Computed values

At the LDA level, a bilayer of GaSe-type Ga2SSe (Se-Ga-Ga-S from the bottom) on HfS2 sliding from AbC AccA to AbC BaaB stacking (site letters run upward, cations lowercase and anions uppercase, layers constrained to equal in-plane lattice constants) (remark: not checked against measurements) shows a lattice const. of 3.593 Å, a change in electrostatic potential difference across the slab (vacuum above minus vacuum below) of -99.6 mV, a switchable 2D polarization (half the absolute change in out-of-plane dipole moment per unit area) of 0.441 pC/m, a sliding barrier per unit cell out of AbC AccA stacking of 24.81 meV per unit cell, an areal sliding barrier from AbC AccA stacking of 2.219 meV/Å² and a sliding barrier per unit cell out of AbC BaaB stacking of 2.85 meV per unit cell.
At the rev-vdW-DF2 level, a ZrS₂-supported SnSSe layer (Se-Sn-S bottom to top) under the AbC AbC → AbC BcA sliding transition (site letters run upward, cations lowercase and anions uppercase, layers constrained to equal in-plane lattice constants) (remark: not checked against measurements) shows a lattice const. of 3.706 Å, a change in electrostatic potential difference across the slab (vacuum above minus vacuum below) of -65.3 mV and a switchable 2D polarization (half the absolute change in out-of-plane dipole moment per unit area) of 0.289 pC/m.
According to LDA, a parallel bilayer of GaSe sliding from AbbA BccB to AbbA CaaC stacking (under a vertical pressure of 8 GPa, sites lettered from the bottom, anions in capitals) (remark: not checked against measurements) has a lattice const. (fixed to the 1L value) of 3.706 Å, a change in electrostatic potential difference across the slab (vacuum above minus vacuum below) of 146.5 mV, a switchable 2D polarization (half the absolute change in out-of-plane dipole moment per unit area) of 0.649 pC/m, a sliding energy barrier of 87.35 meV per unit cell, a sliding energy barrier per unit area of 7.342 meV/Å² and a theoretical shear strength for interlayer slip of 1716 MPa.
According to r2SCAN+rVV10, 6-layer WS₂ in the AbA CaC AbA BcB CaC AbA stacking sequence (stacking sequence read from the bottom up, capital letters denote anions) has a lattice const. (fixed to the 1L value) of 3.173 Å, an electrostatic potential jump from the vacuum below to the vacuum above of -165.2 mV and a 2D polarization Pz (+z upward, normal to the layers) of -1.463 pC/m.
At the rev-vdW-DF2 level, a bilayer of H-WSTe (Te-W-S from the bottom) on H-WSTe (S-W-Te from the bottom) sliding from AbA BaB to AbA CbC stacking (sites lettered from the bottom, anions in capitals) (remark: not checked against measurements) shows a lattice const. (fixed to the 1L value) of 3.346 Å.